DFT (r2SCAN) run on Sr2RhZn3Ga4 (P-4m2) finished: Re(ε) at 633 nm = -15, dielectric loss factor ε″ at 633 nm wavelength = 14
r²SCAN+rVV10 run on C12H10O4S2 (P-1, No. 2) finished: hull distance = 221 meV per atom, atomisation energy per atom = 5.02 eV per atom, mass per unit volume = 1.66 g/cm3
r²SCAN+rVV10 shifted to the HSE06 gap run on GaRhF6 (C2/m, No. 12) finished: nb(589 nm) = 1.60, refractive index (589 nm, 38° from c) = 1.67, index of refraction at 52° to the a-axis for a wavelength of 589 nm = 1.73
DFT (r2SCAN) run on TiV3Mn4 (Pmmm, No. 47) (remark: metallic, and in good metals electrons carry most of the heat) finished: K/G = 0.88, longitudinal acoustic velocity = 5.03 km s⁻¹, transverse elastic wave velocity vt = 3.38 km s⁻¹, average sound velocity = 3.69 km s⁻¹, Debye temperature θD = 464 K, minimum lattice thermal conductivity = 1.2 W/m·K
DFT (r2SCAN) run on Sc4Ir3Zn (R-3m, No. 166) finished: G = 62.3 GPa, Young's modulus = 164 GPa, negative ratio of transverse to axial strain = 0.32, mass per unit volume = 10.1 g/cm3, incompressibility K = 150 GPa, universal elastic anisotropy index = 0.37
DFT (r2SCAN) run on Y3RuPd2 (P4/mmm, No. 123) finished: average atomic basin volume of yttrium from Bader analysis = 15.1 Å³, average atomic basin volume of ruthenium from Bader analysis = 26.3 Å³, average atomic basin volume of palladium from Bader analysis = 26.4 Å³
r²SCAN+U shifted to the HSE06 gap run on BaSr2CrF8 (P-1) finished: direct absorption onset at α = 1 μm⁻¹ = 4.95 eV, computed absorption onset relative to the band gap = 0.23 eV, direct absorption onset at α = 10 μm⁻¹ = 9.08 eV, direct absorption coefficient at 589 nm = 0.00 per μm, limiting efficiency of a 0.5-micrometre-thick solar cell based on the direct absorption spectrum = 0.0 %
DFT (r2SCAN) run on Na2Al2O(BO3)2 (P-31c, No. 163) finished: basal-plane hole effective mass = 21 m0, hole effective mass along the c axis = 4.1 m0